Simulation summary

r2SCAN+rVV10 predicts that CuAlSiTe<sub>4</sub> in Pc has a bulk modulus B<sub>0</sub> of 39 GPa.